DFT results

According to DFT-HSE06, K3CmO3 in Imma has a theoretical VBM–CBM gap of 1.9 eV.
At the DFT-r2SCAN level, AlB2 (aluminum boride) in P6/mmm shows a magnitude of the B quadrupole coupling constant of 0.956 MHz and a highest nuclear quadrupole resonance frequency of boron of 0.478 MHz.
According to DFT-r2SCAN, MgPd9Ga2 in P4/mmm has a CIELAB lightness L* of 84, an a* of -3, a b* of 1 and a colour coordinate C* (CIELAB) of 3.
At the r²SCAN+rVV10 shifted to the HSE06 gap level, Rb2Er2TeS6 in C2/m (remark: 4f levels left out) shows a photon energy at which the direct absorption coefficient reaches 1 μm⁻¹ of 3.15 eV, a theoretical onset–gap separation (E_onset − E_gap) of 0.03 eV, a photon energy at which the direct absorption coefficient reaches 10 μm⁻¹ of 3.17 eV, a coefficient of direct absorption for 589 nm light of 0.00 per μm and an ideal PCE at 0.5 μm absorber thickness (direct transitions only) of 3.1 %.
At the DFT-r2SCAN level, the La-Y-Au compound La5YAu6 in Immm shows a minimum yttrium–gold bond distance d_min of 3.07 Å and a minimum lanthanum–gold bond distance d_min of 3.18 Å.
According to DFT-r2SCAN, RbHgIrF6 in P312 has a density of states effective mass for electrons of 1.2 m_0, an effective density of states for electrons at room temperature of 3.2e+19 per cm³, an energy distance from the lowest conduction band to the next of 2.19 eV, a hole effective mass mp* of 40 m_0, a DOS effective mass m*_DOS (holes) of 36 m_0 and a Nv at room temperature of 5.5e+21 per cm³.
At the r²SCAN+rVV10 level, C14H12Cl2O2 in P-1 shows a density of states effective mass for electrons of 6.2 m_0, an effective density of states for electrons at room temperature of 3.9e+20 per cm³, an energy distance from the lowest conduction band to the next of 0.03 eV, a hole effective mass mp* of 3.0 m_0, a DOS effective mass m*_DOS (holes) of 5.4 m_0 and a Nv at room temperature of 3.2e+20 per cm³.
According to r²SCAN+rVV10 shifted to the HSE06 gap, K3Y2ScSe6 (potassium yttrium scandium selenide) in C2/m has a refractive index n (λ → ∞) of 2.30, an electronic dielectric constant of 5.30, a RI at 589 nm of 2.46, a long-wavelength refractive-index anisotropy of 0.132, a birefringence value (Δn) at λ = 589 nm of 0.188 and an Abbe no. of 10.
At the r²SCAN+U level, Na3Co3MnO8 (sodium cobalt manganese oxide) in R-3m shows a density of states effective mass for electrons of 1.7 m_0, an effective density of states for electrons at room temperature of 5.6e+19 per cm³, an energy separation to the next conduction band of the same spin of 0.22 eV, a hole effective mass mp* of 5.9 m_0, a DOS effective mass m*_DOS (holes) of 13 m_0 and a Nv at room temperature of 1.2e+21 per cm³.
According to DFT-r2SCAN, the Zr-Ti-Cu compound ZrTiCu in I4mm has a ħω_p (intraband, unscreened) of 3.46 eV, a minimum unscreened ħω_p over polarizations of 2.94 eV, a position of the lowest plasmon resonance of 15.63 eV, a solar absorptance of an opaque sample of 39 %, a T_vis of a 10 nm film of 14 % and a hyperbolic bandwidth of 0.00 eV.
According to r²SCAN+SOC, FrAgCu2Se2 (francium silver copper selenide) in C2/m has a r2SCAN+SOC band gap of 1.77 eV.
According to DFT-r2SCAN, PdPt2Zn8 in Immm has a hyperbolic bandwidth of 0.00 eV and a mean imaginary dielectric constant ε₂ due to interband transitions at wavelengths of 800 to 2500 nm of 37.